Simulation summary

PuMn$_{2}$Si$_{2}$ (space group I4/mmm), (100)-oriented surface, 5.7 Å thick film
functional: CHGNet 0.3.0 (machine-learned potential)
surface energy: 1.05 J/m2

Ba6NO3F2 (space group C2/m), (010) surface, 11.7 Å film
functional: HSE06 hybrid DFT
remark: doubtful: it includes the strain energy of another functional's geometry
surface energy: 0.30 J/m2

Ti$_{2}$MoFe (space group P4/mmm), (110)-oriented surface, 6.4 Å thick film
functional: optPBE-vdW
remark: doubtful: it includes the strain energy of another functional's geometry
surface energy: 2.43 J/m2

AgCdGaTe$_{3}$ (space group Cm), (010)-oriented surface, 6.7 Å thick film
functional: r²SCAN+D3(BJ)
surface energy: 0.38 J/m2

Ti$_{2}$Rh$_{6}$B (space group Fm$\bar{3}$m), (111)-oriented surface, 18.0 Å thick film
functional: r²SCAN+rVV10
surface energy: 2.81 J/m2

FePt$_{3}$ (space group P6$_{3}$/mmc), (10$\bar{1}$0)-oriented surface, 9.5 Å thick film
functional: MEAM (force field)
surface energy: 1.99 J/m2

Ti$_{4}$Ru$_{5}$Al (space group P4/mmm), (101)-oriented surface, 8.9 Å thick film
functional: vdW-DF3-opt1
remark: doubtful: it includes the strain energy of another functional's geometry
surface energy: 3.21 J/m2

Tl$_{2}$TiO$_{3}$ (space group Pnma), (100)-oriented surface, 6.3 Å thick film
functional: DFT (PBEsol)
surface energy: 0.31 J/m2

Ir$_{3}$Co (space group R$\bar{3}$m), (11$\bar{2}$0)-oriented surface, 8.0 Å thick film
functional: MACE-MPA-0 (machine-learned potential)
surface energy: 2.67 J/m2

Ba2Sr6Ca (space group C2/m), (001) surface, 11.9 Å film
functional: DFT (PBEsol)
surface energy: 0.45 J/m2

Sc$_{5}$GeTe$_{4}$ (space group I4/m), (100)-oriented surface, 18.2 Å thick film
functional: PET-OMat-S (machine-learned potential)
surface energy: 0.65 J/m2

Cs2MoOCl5 (space group I4mm), (100) surface, 14.3 Å film
functional: DFT-LDA
remark: doubtful: it includes the strain energy of another functional's geometry
surface energy: 0.16 J/m2

Hg$_{2}$Zn$_{3}$Se$_{4}$Te (space group R3m), (010)-oriented surface, 6.3 Å thick film
functional: MS-B86bl
remark: doubtful: it includes the strain energy of another functional's geometry
surface energy: 0.15 J/m2

LaInO (space group P4/nmm), (100)-oriented surface, 10.1 Å thick film
functional: r²SCAN+D4
surface energy: 0.71 J/m2

Pt$_{3}$Ni (space group R$\bar{3}$m), (11$\bar{2}$0)-oriented surface, 6.8 Å thick film
functional: MEAM (force field)
surface energy: 2.06 J/m2

MgPbSe$_{2}$ (space group R3m), (11$\bar{2}$0)-oriented surface, 12.0 Å thick film
functional: r2SCAN meta-GGA
surface energy: 0.36 J/m2

CaLa$_{2}$ThN$_{4}$ (space group I4/mmm), (100)-oriented surface, 5.1 Å thick film
functional: PET-OMat-S (machine-learned potential)
surface energy: 0.52 J/m2

Hf$_{8}$Al (space group I4/mmm), (001)-oriented surface, 6.4 Å thick film
functional: DFT (PBEsol)
surface energy: 1.87 J/m2

LaScCu₄ (101̄0) (space group P6/mmm), 3.7 Å thick
functional: rev-vdW-DF2
remark: doubtful: it includes the strain energy of another functional's geometry
surface energy: 1.50 J/m2

RbK₂H₂F (110) (space group I4/mmm), 8.4 Å thick
functional: r2SCAN meta-GGA
surface energy: 0.17 J/m2

Sr2PdO4 (space group Pbam), (010) surface, 4.9 Å film
functional: HISS+SOC
remark: doubtful: it includes the strain energy of another functional's geometry
surface energy: 1.64 J/m2

HfPd4Zn5 (space group P4/mmm), (110) surface, 8.7 Å film
functional: PET-MAD-S 1.6 (machine-learned potential)
surface energy: 1.39 J/m2

In5AsSb4 (space group R-3m), (11-20) surface, 4.2 Å film
functional: rev-vdW-DF2
remark: doubtful: it includes the strain energy of another functional's geometry
surface energy: 0.38 J/m2

MgPdGa (space group Pnma), (100)-oriented surface, 8.7 Å thick film
functional: HSE06 hybrid DFT
remark: doubtful: it includes the strain energy of another functional's geometry
surface energy: 1.14 J/m2

Zr$_{2}$ZnIn (space group I4/mmm), (100)-oriented surface, 8.7 Å thick film
functional: DFT-LDA
remark: doubtful: it includes the strain energy of another functional's geometry
surface energy: 1.68 J/m2

Na$_{3}$CrO$_{4}$ (space group I$\bar{4}$2m), (100)-oriented surface, 5.0 Å thick film
functional: HSE06 hybrid DFT
remark: doubtful: it includes the strain energy of another functional's geometry
surface energy: 0.64 J/m2

La$_{2}$Rh$_{2}$Pd (space group P4/mbm), (100)-oriented surface, 11.0 Å thick film
functional: rev-vdW-DF2
remark: doubtful: it includes the strain energy of another functional's geometry
surface energy: 1.32 J/m2

K$_{2}$Pd$_{3}$Te$_{4}$ (space group Fmmm), (001)-oriented surface, 6.7 Å thick film
functional: DFT (PBEsol)
surface energy: 0.09 J/m2

K2AuCoO4 (space group Amm2), (010) surface, 6.6 Å film
functional: r2SCAN meta-GGA
surface energy: 0.27 J/m2

MnZn$_{2}$N$_{3}$ (space group Cmc2$_{1}$), (100)-oriented surface, 4.7 Å thick film
functional: r2SCAN meta-GGA
remark: not the ground state
surface energy: 1.27 J/m2

Ti$_{2}$CrRh (space group P4/mmm), (110)-oriented surface, 8.5 Å thick film
functional: DFT (PBEsol)
surface energy: 2.59 J/m2

Ti3Mo2Co (space group P4/mmm), (101) surface, 11.6 Å film
functional: optB88-vdW
remark: doubtful: it includes the strain energy of another functional's geometry
surface energy: 2.59 J/m2